First-principles data

AM05 gives Mg3Hf3Cu3Zn2In in Imm2 (remark: doubtful: it includes the strain energy of another functional's geometry) a mixing energy relative to MgHfCuZn and MgHfCuIn in the F4̄3m structure of -0.643 meV atom⁻¹.